First-principles data

- Zr6FeAs2 (P31m), Ga_As defect, 1 out of 6: r2SCAN D(E) averaged from about 0.4 eV below to about 0.4 eV above E_F 0.931 states/eV per atom
- Ta4AlC3 MAX phase: vdW-DF-C09 D(E) averaged from about 0.4 eV below to about 0.4 eV above E_F 0.313 states/eV per atom
- Nb8Ge (Fmmm): HSEsol D(E) averaged from about 0.4 eV below to about 0.4 eV above E_F 0.766 states/eV per atom
- Mg7In2Ga2 (C2/m): MS0 D(E) averaged from about 0.4 eV below to about 0.4 eV above E_F 0.344 states/eV per atom